Simulation summary

2H-molybdenum ditelluride (P6_3/mmc, hexagonal), Be replacing Mo (Be(Mo))
functional: HSE06
nearest-neighbour Be–Te distance, charge state +1: 2.49 Å
off-center displacement of Be (charge state +1): 1.34 Å
nearest-neighbour Be–Te distance, charge state 0: 2.53 Å
off-center displacement of Be (charge state 0): 1.22 Å
nearest-neighbour Be–Te distance, charge state -1: 2.53 Å
off-center displacement of Be (charge state -1): 1.34 Å